Simulation summary

Calculations on rhombohedral CoNiO2 (space group R-3m) with r²SCAN yield a V/N of 9.2 Å3/atom.

Calculations on tetragonal Rh4CsGeSiAs (space group P4/nmm) with r²SCAN yield a V/N of 20.6 Å3/atom.

With r²SCAN, we obtain for monoclinic Ga3Na3Te2O12 (space group P2) a V/N of 12.8 Å3/atom.

With r²SCAN, we obtain for cubic AlInCs2F6 (space group Fm-3m) a V/N of 18.3 Å3/atom.

Calculations on trigonal Ag42Rb5 (space group P-3) with r2SCAN+rVV10 yield a V/N of 24.4 Å3/atom.

With r²SCAN, we obtain for cubic Ru2CsO6 (space group Fd-3m) a V/N of 14.4 Å3/atom.

Calculations on monoclinic W2SiS6 (space group P2) with r2SCAN+rVV10 yield a V/N of 22.8 Å3/atom.

With r²SCAN, we obtain for hexagonal Co3MgB2 (space group P6/mmm) a V/N of 9.9 Å3/atom.

With r²SCAN, we obtain for hexagonal Al2HgAg3 (space group P-6m2) a V/N of 17.5 Å3/atom.

Calculations on cubic TiAu3NaTe4 (space group P-43m) with r2SCAN+rVV10 yield a V/N of 29.6 Å3/atom.

Calculations on V5NiRh2 (space group P-4m2) with r²SCAN yield a V/N of 13.1 Å3/atom.

With r²SCAN, we obtain for GdTiNbO6 (space group P21/c) a V/N of 12.0 Å3/atom.

With r²SCAN, we obtain for monoclinic Ga9Rh3Sc2 (space group C2/c) a V/N of 15.7 Å3/atom.

Calculations on orthorhombic IrSnO4 (space group Cmmm) with r²SCAN yield a V/N of 11.5 Å3/atom.

Calculations on hexagonal PtIr2W8C7 (space group P-6m2) with r²SCAN yield a V/N of 11.5 Å3/atom.

Calculations on Zr6Pd16In7 (space group Fm-3m) with r²SCAN yield a V/N of 18.1 Å3/atom.